At the ωB97M-V//ωB97X-D3(BJ) level, gaseous Ir(Me-amd)(CO) (name: carbonyl(N,N'-dimethylacetamidinato)iridium) (remark: not checked against measurements) shows a vertical ionization energy of 6.98 eV, an adiabatic ionization energy of 6.70 eV, a vertical electron affinity of 0.57 eV, an adiabatic electron affinity (the anion is rearranged) of 1.32 eV and an anion vertical detachment energy (the anion is rearranged) of 2.63 eV.

According to B2GP-PLYP-D3(BJ)//ωB97X-D3(BJ), gaseous Ge(NMe2)3 (name: tris(dimethylamido)germanium) (remark: not checked against measurements) has a vertical ionization energy of 6.19 eV, an adiabatic ionization energy of 5.52 eV, a vertical electron affinity of 0.79 eV, an adiabatic electron affinity of 1.75 eV and an anion vertical detachment energy of 2.41 eV.

According to CCSD(T)//ωB97X-D3(BJ), gaseous GeH (name: germylidyne radical) (remark: not checked against measurements) has a vertical ionization energy of 7.77 eV, an adiabatic ionization energy of 7.77 eV, a vertical electron affinity of 1.14 eV, an adiabatic electron affinity of 1.16 eV and an anion vertical detachment energy of 1.15 eV.

According to PBE0-D3(BJ)//ωB97X-D3(BJ), gaseous B2(OH)4 (name: tetrahydroxydiboron) has a vertical ionization energy of 10.66 eV.

According to r²SCAN-D4//ωB97X-D3(BJ), gaseous NC4H8 (name: the neutral radical of the pyrrolidino ligand) (remark: not checked against measurements) has a vertical ionization energy of 8.96 eV, an adiabatic ionization energy (the cation is rearranged) of 5.40 eV, a vertical electron affinity of -0.04 eV and an anion vertical detachment energy of 0.70 eV.

At the ωB97M-V//ωB97X-D3(BJ) level, gaseous TaOCl2 (name: dichlorooxotantalum) (remark: not checked against measurements) shows a vertical ionization energy of 9.17 eV, an adiabatic ionization energy of 8.73 eV, a vertical electron affinity of 1.90 eV, an adiabatic electron affinity of 1.95 eV and an anion vertical detachment energy of 2.05 eV.

According to r²SCAN-D4//ωB97X-D3(BJ), gaseous YCl3(PH3) (name: trichloro(phosphine)yttrium) (remark: not checked against measurements) has a vertical ionization energy of 10.13 eV, an adiabatic ionization energy of 9.40 eV, a vertical electron affinity of 0.42 eV, an adiabatic electron affinity of 1.07 eV and an anion vertical detachment energy of 1.48 eV.

At the PBE0-D3(BJ)//ωB97X-D3(BJ) level, gaseous As(O)H (name: hydridooxoarsenic) (remark: not checked against measurements) shows a vertical ionization energy of 9.97 eV, an adiabatic ionization energy (the cation is rearranged) of 8.11 eV, a vertical electron affinity of 1.29 eV, an adiabatic electron affinity of 1.44 eV and an anion vertical detachment energy of 1.51 eV.